Simulation summary

HSE06+D3 predicts that ZrS3 [Cmcm] has a lattice parameter a of 5.120 Å, a unit cell dimension b of 18.53 Å, a cell length c of 3.621 Å, a volumetric mass density of 3.624 g/cm³, an avg. NN distance r$_{NN}$ of 2.322 Å and a shortest Zr–X distance (X in the first shell) of 2.595 Å. When ZrS3 (monoclinic, P21/m) is measured, the density is 3.66 g/cm³ (298 K). DFT-r2SCAN gives tetragonal TiPtGe [#129] (+2.25% isotropic strain within the (001) plane) a lattice parameter a of 4.504 Å, a cell length c of 5.595 Å, a volumetric mass density of 9.235 g/cm³, an avg. NN distance r$_{NN}$ of 2.630 Å, a shortest Ti–X distance (X in the first shell) of 2.582 Å and a longest Ti–X distance (X = first-shell neighbor) of 3.185 Å. DFT-PBEsol gives FeRhPdMn [I-4m2] (at 6 GPa) a lattice parameter a of 3.814 Å, a cell length c of 7.032 Å, a volumetric mass density of 10.39 g/cm³, an avg. NN distance r$_{NN}$ of 2.594 Å, a shortest Pd–X distance (X in the first shell) of 2.594 Å and a longest Pd–X distance (X = first-shell neighbor) of 2.697 Å. DFT-r2SCAN predicts that tetragonal Pd$_{7}$In [#139] ([001] axis strained uniaxially by -4.5%) has a lattice parameter a of 4.037 Å, a cell length c of 15.16 Å, a volumetric mass density of 11.56 g/cm³, an avg. NN distance r$_{NN}$ of 2.756 Å, a shortest In–X distance (X in the first shell) of 2.781 Å and a longest In–X distance (X = first-shell neighbor) of 2.854 Å.